HSEsol predicts that Ca3TaNb3N8 (calcium tantalum niobium nitride) [R-3m, rhombohedral] has a DOS within ~0.4 eV of E_F of 0.200 states/eV per atom.